First-principles data

When As2MgNi6P2 [Amm2, #38] is calculated with DFT (r2SCAN), the mean interatomic distance between phosphorus and its 6 nearest neighbouring atoms is 2.304 angstrom.